orthorhombic potassium pentasulfide (K2S5) [No. 19] was studied in r²SCAN+rVV10 shifted to the HSE06 gap, where its theoretical onset above band gap equals 0.13 eV, its onset of direct absorption at 10 per μm equals 3.03 eV, its direct absorption at 589 nm equals 0.00 per μm and its efficiency of an ideal solar cell 0.5 μm thick by direct absorption equals 6.9 %. Within r2SCAN, hexagonal TiVCP [No. 187] is found to have a wavelength (dip in reflectance) of 430 nm and a reflectance (dip in reflectance) of 43 %. CaAl2O(BO3)2 [R-3c] was studied in GW (G₀W₀@r²SCAN), where its theoretical least direct gap equals 8.33 eV, its quasiparticle weight at valence top equals 0.80 and its quasiparticle weight at conduction bottom equals 0.88. orthorhombic Ca2MnSb2 [No. 36] was studied in r²SCAN+rVV10, where its sizes of spin moments (with spin-orbit coupling, Mn) equals 4.18 μB. Within r2SCAN, turquoise (CuAl6(PO4)4(OH)8·4H2O) is found to have an energy above hull of 0.0 meV/atom, a cohesive energy of 4.89 eV/atom and a density of 2.95 g/cm³. Experimentally, it has a density of 2.927 g/cm³ (turquoise, X-ray density). Pt7InSb2 [I4/mmm] was studied in r2SCAN, where its field gradient Vzz (In) equals -0.45 ×10²¹ V/m², its field gradient's asymmetry (In) equals 0.00, its quadrupole coupling size (In) equals 8.39 MHz, its highest NQR line (In) equals 1.40 MHz, its field gradient Vzz (Sb) equals -3.85 ×10²¹ V/m² and its field gradient's asymmetry (Sb) equals 0.00. Within r²SCAN+rVV10, rhombohedral Rb4U3PuTe8 [No. 166] is found to have a net moment of 0.88 μB/atom. Within r2SCAN, cubic AgGa3 [No. 221] is found to have a states at the Fermi level per eV per atom of its element (Ag 4d) of 0.078, a states at the Fermi level per eV per atom of its element (Ga 4s) of 0.15 and a states at the Fermi level per eV per atom of its element (Ga 4p) of 0.33.